tetragonal Be4CdTe5 [I-4m2, tetragonal] by r2SCAN meta-GGA -> bulk modulus K 55 GPa
monoclinic MoSr24Si7O8 [Pm, monoclinic] by r²SCAN+rVV10 -> bulk modulus K 50 GPa
rhombohedral CuIr2Rh2 [R-3m, rhombohedral] by r2SCAN meta-GGA -> bulk modulus K 291 GPa
C15 Pt2Er by r2SCAN meta-GGA -> bulk modulus K 186 GPa
monoclinic NdLaCs2Se4 [P2/m, monoclinic] by r²SCAN+rVV10 -> bulk modulus K 37 GPa
orthorhombic Ti2HfC [Cmmm, orthorhombic] by r2SCAN meta-GGA -> bulk modulus K 140 GPa
orthorhombic Cu4BaNaKO8 [Pmmn, orthorhombic] by r²SCAN+U -> bulk modulus K 57 GPa
rhombohedral Sc2NSe [R-3m, rhombohedral] by r2SCAN meta-GGA -> bulk modulus K 134 GPa
triclinic Mo3Sb2O14 [P-1, triclinic] by r2SCAN meta-GGA -> bulk modulus K 54 GPa
orthorhombic In5As3P2 [Cmc2_1, orthorhombic] by r2SCAN meta-GGA -> bulk modulus K 62 GPa
tetragonal Pb2AuPd5 [P4/mmm, tetragonal] by r2SCAN meta-GGA -> bulk modulus K 136 GPa
monoclinic Nb12N13 [C2/m, monoclinic] by r2SCAN meta-GGA -> bulk modulus K 313 GPa
tetragonal Ga4Ir4Cs [P4/mmm, tetragonal] by DFT (PBEsol) -> bulk modulus K 52 GPa
monoclinic ZnRbHTe [P2_1/m, monoclinic] by r²SCAN+rVV10 -> bulk modulus K 15 GPa
monoclinic PtRbCs5Te2 [Pm, monoclinic] by r²SCAN+rVV10 -> bulk modulus K 15 GPa
Rb2CaZn2Si2H10 [P-1] by r2SCAN meta-GGA -> bulk modulus K 14 GPa